Calculated properties

* SrSnS2(0 1 0) surface [P2_1/m], 10.4 Å film: hybrid DFT (HSE06) (remark: doubtful: it includes the strain energy of another functional's geometry) surface energy γ 0.58 J m-2
* Ba2CoN2 [I4/mmm], (001) surface, 12.7 Å film: hybrid DFT (HSE06) (remark: doubtful: it includes the strain energy of another functional's geometry) surface energy γ 0.22 J m-2